{"formula": "tetragonal Pt3Si", "sg": "I4/mcm, tetragonal", "xc": "optPBE-vdW", "average DOS within approximately ±0.4 eV of the Fermi level [states/eV per atom]": 0.403, "maximum zone-centre vibrational frequency of the computational cell [cm⁻¹]": 375.4}
{"formula": "orthorhombic ZrNbB4", "sg": "Pmmm, orthorhombic", "case": "1/1 SL", "xc": "SCAN", "average DOS within approximately ±0.4 eV of the Fermi level [states/eV per atom]": 0.252}
{"formula": "tetragonal ScTiCo2", "sg": "I4/mmm, tetragonal", "xc": "r2SCAN", "remark": "doubtful", "average DOS within approximately ±0.4 eV of the Fermi level [states/eV per atom]": 0.405, "spin polarisation in the vicinity of the Fermi level [%]": 57.23, "maximum local spin moment [μ_B]": 1.258}
{"formula": "tetragonal Ti3RhMn2", "sg": "P4/mmm, tetragonal", "xc": "r2SCAN", "remark": "doubtful", "average DOS within approximately ±0.4 eV of the Fermi level [states/eV per atom]": 0.557, "spin polarisation in the vicinity of the Fermi level [%]": -58.33, "maximum zone-centre vibrational frequency of the computational cell [cm⁻¹]": 328.6, "maximum local spin moment [μ_B]": 1.078}
{"formula": "Ca2LaN2", "sg": "C2/m", "xc": "LDA", "average DOS within approximately ±0.4 eV of the Fermi level [states/eV per atom]": 0.248}
{"formula": "tetragonal Sc3AuIn2", "sg": "P4/mmm, tetragonal", "xc": "TM", "average DOS within approximately ±0.4 eV of the Fermi level [states/eV per atom]": 0.840}
{"formula": "tetragonal NbNi", "sg": "P4/nmm, tetragonal", "xc": "WC", "average DOS within approximately ±0.4 eV of the Fermi level [states/eV per atom]": 0.728}
{"formula": "monoclinic Sn3Ge2Pb7", "sg": "Cm, monoclinic", "xc": "LDA", "average DOS within approximately ±0.4 eV of the Fermi level [states/eV per atom]": 0.255}
{"formula": "orthorhombic Ag2B", "sg": "Immm, orthorhombic", "xc": "r2SCAN", "average DOS within approximately ±0.4 eV of the Fermi level [states/eV per atom]": 0.405, "maximum zone-centre vibrational frequency of the computational cell [cm⁻¹]": 299.3}
{"formula": "ZrNb2MoS8", "sg": "P3m1", "xc": "LDA", "average DOS within approximately ±0.4 eV of the Fermi level [states/eV per atom]": 0.465, "maximum local spin moment [μ_B]": 0.000}
{"formula": "monoclinic Pd5Hg", "sg": "C2/m, monoclinic", "xc": "r2SCAN", "average DOS within approximately ±0.4 eV of the Fermi level [states/eV per atom]": 1.212, "maximum zone-centre vibrational frequency of the computational cell [cm⁻¹]": 202.2}
{"formula": "hexagonal Mo6RuAlC4", "sg": "P-6m2, hexagonal", "xc": "LAK", "average DOS within approximately ±0.4 eV of the Fermi level [states/eV per atom]": 0.632}
{"formula": "tetragonal RuPdSi", "sg": "P4/nmm, tetragonal", "xc": "HSE12s", "remark": "doubtful: it relaxed to a cell whose proportions differ from the given one's by over 8%", "average DOS within approximately ±0.4 eV of the Fermi level [states/eV per atom]": 0.453}
{"formula": "Ta2NbRu", "sg": "P4/mmm", "xc": "PBEsol", "average DOS within approximately ±0.4 eV of the Fermi level [states/eV per atom]": 0.556}
{"formula": "tetragonal Hg2SnSiBi4", "sg": "I-4, tetragonal", "xc": "MS0", "average DOS within approximately ±0.4 eV of the Fermi level [states/eV per atom]": 0.212}
{"formula": "Sr2MgCu", "sg": "Cmmm", "xc": "LDA", "average DOS within approximately ±0.4 eV of the Fermi level [states/eV per atom]": 0.829}
{"formula": "tetragonal ZrTa3Cr8", "sg": "P-4m2, tetragonal", "xc": "r2SCAN", "average DOS within approximately ±0.4 eV of the Fermi level [states/eV per atom]": 0.807}
{"formula": "NaCl-type YSb", "xc": "vdW-DF-C09", "average DOS within approximately ±0.4 eV of the Fermi level [states/eV per atom]": 0.147}
{"formula": "monoclinic BaSrBi10", "sg": "C2/m, monoclinic", "xc": "HSE06", "average DOS within approximately ±0.4 eV of the Fermi level [states/eV per atom]": 0.442}
{"formula": "orthorhombic SrAuSi3", "sg": "Fmm2, orthorhombic", "xc": "HSE12+SOC", "average DOS within approximately ±0.4 eV of the Fermi level [states/eV per atom]": 0.178}
{"formula": "AlB2-type MgB2", "sg": "P6/mmm, hexagonal", "xc": "BEEF-vdW", "average DOS within approximately ±0.4 eV of the Fermi level [states/eV per atom]": 0.228}
{"formula": "tetragonal CaAu2In", "sg": "I4/mmm, tetragonal", "xc": "r2SCAN", "average DOS within approximately ±0.4 eV of the Fermi level [states/eV per atom]": 0.352, "maximum zone-centre vibrational frequency of the computational cell [cm⁻¹]": 201.9}
{"formula": "tetragonal ScTiGe", "sg": "P4/nmm, tetragonal", "xc": "r2SCAN+SOC", "average DOS within approximately ±0.4 eV of the Fermi level [states/eV per atom]": 0.770}
{"formula": "tetragonal Eu3CaMg2", "sg": "P4/mmm, tetragonal", "xc": "PBEsol", "average DOS within approximately ±0.4 eV of the Fermi level [states/eV per atom]": 3.135, "spin polarisation in the vicinity of the Fermi level [%]": 71.24, "maximum zone-centre vibrational frequency of the computational cell [cm⁻¹]": 185.9, "maximum local spin moment [μ_B]": 6.992}
{"formula": "monoclinic Ge2P3N", "sg": "P21, monoclinic", "xc": "LDA", "average DOS within approximately ±0.4 eV of the Fermi level [states/eV per atom]": 0.169}
{"formula": "monoclinic Zr3S2Se2Te2", "sg": "C2/m, monoclinic", "xc": "rev-vdW-DF2", "average DOS within approximately ±0.4 eV of the Fermi level [states/eV per atom]": 0.234}
{"formula": "tetragonal FeCoS2", "sg": "P-4m2, tetragonal", "xc": "r2SCAN", "average DOS within approximately ±0.4 eV of the Fermi level [states/eV per atom]": 0.485}
{"formula": "hexagonal TiPt6Si4", "sg": "P-6m2, hexagonal", "xc": "PBEsol", "average DOS within approximately ±0.4 eV of the Fermi level [states/eV per atom]": 0.499, "Hill shear modulus [GPa]": 48.62, "modulus of elasticity (Hill average) [GPa]": 136.0, "single-crystal elastic constant C11 [GPa]": 293.5, "single-crystal elastic constant C12 [GPa]": 200.6, "single-crystal elastic constant C13 [GPa]": 183.1}
{"formula": "Sc2PdAu3", "sg": "P4mm", "xc": "PBEsol", "average DOS within approximately ±0.4 eV of the Fermi level [states/eV per atom]": 0.438}
{"formula": "rhombohedral HfTiNbSe6", "sg": "R3, rhombohedral", "xc": "HSE12s", "average DOS within approximately ±0.4 eV of the Fermi level [states/eV per atom]": 0.374}
{"formula": "TaNbAu3", "sg": "Cmcm", "xc": "TASK", "average DOS within approximately ±0.4 eV of the Fermi level [states/eV per atom]": 0.587}
{"formula": "VCo2Zn", "sg": "I4/mmm", "xc": "PBEsol", "average DOS within approximately ±0.4 eV of the Fermi level [states/eV per atom]": 0.838, "spin polarisation in the vicinity of the Fermi level [%]": 33.74, "maximum zone-centre vibrational frequency of the computational cell [cm⁻¹]": 284.2, "maximum local spin moment [μ_B]": 0.524}